triclinic Sr<sub>2</sub>BaSi<sub>3</sub>O<sub>9</sub> [P-1] by DFT-HSE06 => calculated minimum direct energy gap 6.25 eV, calculated fundamental gap including spin–orbit effects 6.25 eV
triclinic VSc<sub>2</sub>CaO<sub>6</sub> [P1] by r2SCAN+U => mean Bader effective charge Q<sub>B</sub> of Ca 1.57 e, mean Bader effective charge Q<sub>B</sub> of Sc 2.09 e, mean Bader effective charge Q<sub>B</sub> of V 2.21 e, mean Bader effective charge Q<sub>B</sub> of O -1.33 e
orthorhombic ZrMnMgS<sub>4</sub> [Imma] by DFT-r2SCAN => cell volume per atom 22 Å3/atom
hexagonal MnHfSi [P-62m] by DFT-r2SCAN => N(E<sub>F</sub>) 0.35 per eV per atom
CaTaRu2 [P4/mmm] by DFT-r2SCAN => real part of the dielectric constant at a wavelength of 633 nm 2.7, imaginary part of the dielectric constant at a wavelength of 633 nm 14
hexagonal Zn<sub>2</sub>YLaGe<sub>2</sub> [P6<sub>3</sub>/mmc] by DFT-r2SCAN => hyperbolic bandwidth 0.05 eV, mean imaginary dielectric constant ε₂ due to interband transitions at wavelengths of 800 to 2500 nm 21
tetragonal ScMg<sub>4</sub>S<sub>5</sub> [I4/mmm] by DFT-r2SCAN => CIELAB lightness L* 42, CIELAB red-green coordinate a* 0.00, CIELAB b* -8, CIELAB chroma C* 8
monoclinic LaTlK<sub>2</sub>O<sub>4</sub> [P2/m] by DFT-r2SCAN => electron effective mass along the b axis 0.33 mₑ, electron mass parallel to the a-axis 0.35 mₑ, effective electron mass along c* 0.52 mₑ
tetragonal AgY<sub>2</sub>O<sub>4</sub> [I4/mmm] by DFT-r2SCAN => ħω_p 3.66 eV, RMS Fermi velocity 9.75 ×10⁵ m/s, resistivity–mean free path product (ρλ) 35.6 ×10⁻¹⁶ Ω m², lowest plasma frequency ω<sub>p</sub> 0.01 eV, ħω_p (max) 4.49 eV, resistivity × MFP along the best axis 23.7 ×10⁻¹⁶ Ω m²
TiCoNiGe [F-43m] by DFT-r2SCAN => Ti 3d orbital occupancy per atom 3.0, DOS-weighted average of E − E<sub>F</sub> over occupied Ti 3d states -2.84 eV, Co 3d orbital occupancy per atom 7.9, DOS-weighted average of E − E<sub>F</sub> over occupied Co 3d states -2.68 eV, Ni 3d orbital occupancy per atom 8.9, DOS-weighted average of E − E<sub>F</sub> over occupied Ni 3d states -2.68 eV
orthorhombic ZnRh<sub>2</sub>CaSr [Imm2] by DFT-r2SCAN => mean Bader effective charge Q<sub>B</sub> of Sr 1.25 e, mean Bader effective charge Q<sub>B</sub> of Ca 1.32 e, mean Bader effective charge Q<sub>B</sub> of Rh -1.24 e, mean Bader effective charge Q<sub>B</sub> of Zn -0.09 e
tetragonal AlCrMn<sub>2</sub> [P4/mmm] by DFT-r2SCAN => magnitude of the Cr quadrupole coupling constant 3.17 MHz, highest Cr NQR frequency 1.59 MHz, EFG tensor eigenvalue V<sub>zz</sub> for Al -0.94 ×10²¹ V/m², (V<sub>xx</sub> − V<sub>yy</sub>)/V<sub>zz</sub> at the Al site 0.00, magnitude of the Al quadrupole coupling constant 3.32 MHz, highest Al NQR frequency 0.997 MHz
triclinic Au<sub>6</sub>Cu<sub>2</sub>Pd<sub>3</sub> [P-1] by DFT-r2SCAN => N(E<sub>F</sub>) with SOC 0.30 per eV per atom
monoclinic C<sub>20</sub>H<sub>8</sub>N<sub>2</sub>S<sub>4</sub> [P2<sub>1</sub>] by r2SCAN+rVV10 shifted to the HSE06 gap => calculated onset–gap separation (E<sub>onset</sub> − E<sub>gap</sub>) 0.19 eV, photon energy at which the direct absorption coefficient reaches 10 μm⁻¹ 2.70 eV, α<sub>dir</sub>(589 nm) 0.00 per μm, ideal solar conversion efficiency of a 0.5 micron thick PV cell without phonon-assisted absorption 8.9 %
orthorhombic IrAgF<sub>7</sub> [Pnma] by DFT-HSE06 => calculated minimum direct energy gap 1.57 eV
monoclinic C<sub>13</sub>H<sub>13</sub>N<sub>3</sub>O<sub>4</sub> [Pc] by r2SCAN+rVV10 => incompressibility 16 GPa
cubic ZnRhMnCr [F-43m] by DFT-r2SCAN => Cr 3d orbital occupancy per atom 5.0, DOS-weighted average of E − E<sub>F</sub> over occupied Cr 3d states -2.30 eV, Mn 3d orbital occupancy per atom 5.6, DOS-weighted average of E − E<sub>F</sub> over occupied Mn 3d states -2.92 eV, Rh 4d orbital occupancy per atom 8.6, DOS-weighted average of E − E<sub>F</sub> over occupied Rh 4d states -2.61 eV
monoclinic In<sub>2</sub>TeSe<sub>2</sub> [C2/m] by r2SCAN+rVV10 => 11 component of the elastic stiffness tensor in Voigt notation 21.6 GPa, 12 component of the elastic stiffness tensor in Voigt notation 12.8 GPa, 13 component of the elastic stiffness tensor in Voigt notation 11.9 GPa, 22 component of the elastic stiffness tensor in Voigt notation 91.0 GPa, 23 component of the elastic stiffness tensor in Voigt notation 25.4 GPa, 33 component of the elastic stiffness tensor in Voigt notation 75.8 GPa
PuHBr2 [R3m] by r2SCAN+rVV10 => formation energy -1.5 eV/atom
CaAuZn [Pnma] by DFT-r2SCAN => Au 5d orbital occupancy per atom 9.8, DOS-weighted average of E − E<sub>F</sub> over occupied Au 5d states -4.93 eV, Zn 3d orbital occupancy per atom 10, DOS-weighted average of E − E<sub>F</sub> over occupied Zn 3d states -7.50 eV
orthorhombic VLiRb<sub>2</sub>O<sub>4</sub> [Cmc2<sub>1</sub>] by DFT-r2SCAN => 44 component of the elastic stiffness tensor in Voigt notation 9.6 GPa, 55 component of the elastic stiffness tensor in Voigt notation 1.9 GPa, 66 component of the elastic stiffness tensor in Voigt notation 6.4 GPa
Y2Pt4Al3Sn [P-4m2] by DFT-r2SCAN => reflectivity for light of wavelength 450 nm 43 %, reflectivity for light of wavelength 550 nm 49 %, reflectivity for light of wavelength 633 nm 59 %, reflectivity for light of wavelength 650 nm 61 %
Hf6PtSe2 [P-62m] by DFT-r2SCAN => cell volume per atom 19 Å3/atom
Y3SeS2 [Immm] by DFT-r2SCAN (remark: metallic, and in good metals electrons carry most of the heat) => Pugh ratio (K/G) 2.09, compressional wave velocity 5.46 km s⁻¹, transverse sound velocity 2.95 km s⁻¹, average speed of sound 3.30 km s⁻¹, Debye temperature θ<sub>D</sub> 350 K, minimum lattice thermal conductivity 0.81 W/m·K
YPd4Ga8 [I4/mmm] by DFT-r2SCAN => N(E<sub>F</sub>) 0.27 per eV per atom
V2AuAl [P4/mmm] by DFT-r2SCAN => Bader volume averaged over V sites 12.1 Å3, Bader volume averaged over Au sites 25.5 Å3, Bader volume averaged over Al sites 10.2 Å3
MnHfSb2O8 [Cmmm] by r2SCAN+U => bandgap pressure coefficient α<sub>P</sub> 3.6 meV/GPa, calculated hydrostatic deformation potential of the gap (dE_g/dlnV) -0.67 eV, calculated derivative of the smallest direct gap with respect to ln V -0.40 eV, d ln μ/d ln V of the magnetic moment μ 0.05, K 186 GPa
tetragonal germania [I-42d] by DFT-r2SCAN => formation energy -1.7 eV/atom; vs experiment: GeO2 (phase not stated): formation enthalpy = -538 kJ/mol (298 K)
SrAu5Ga2 [Immm] by DFT-r2SCAN => minimum gold–gallium bond distance d<sub>min</sub> 2.50 Å, minimum strontium–gold bond distance d<sub>min</sub> 3.37 Å
TiNbFe4 [F-43m] by DFT-r2SCAN => σ<sub>abs</sub>/V for a small spherical nanoparticle in water at λ = 400–700 nm 11 μm²/μm³, σ<sub>abs</sub>/V for a small spherical nanoparticle in water at λ = 700–1350 nm 3.4 μm²/μm³
monoclinic SrRaP<sub>6</sub> [Cm] by DFT-r2SCAN => smallest phosphorus–phosphorus separation d<sub>min</sub> 2.18 Å, minimum strontium–phosphorus bond distance d<sub>min</sub> 3.10 Å, minimum radium–phosphorus bond distance d<sub>min</sub> 3.22 Å
tetragonal Pt<sub>2</sub>RhFe<sub>3</sub> [P4/mmm] by DFT-r2SCAN => cell volume per atom 14 Å3/atom